Computed values

1. TiCo<sub>3</sub>Ir<sub>2</sub>Al<sub>2</sub> intermetallic [P-4m2]: r²SCAN magnetisation μ<sub>0M</sub> 0.53 T, Fermi-level spin polarization 22 %
2. Sc<sub>4</sub>Mg<sub>3</sub>Co intermetallic [P4/mmm]: r²SCAN magnetisation μ<sub>0M</sub> 0.064 T, Fermi-level spin polarization 32 %
3. SrGaF6 [R-3m]: r²SCAN magnetisation μ<sub>0M</sub> 0.12 T, Fermi-level spin polarization -100 %
4. rubidium copper cobalt chloride Rb<sub>3</sub>Cu<sub>2</sub>CoCl<sub>9</sub> [P-3m1]: r²SCAN+U magnetisation μ<sub>0M</sub> 0.033 T, Fermi-level spin polarization 100 %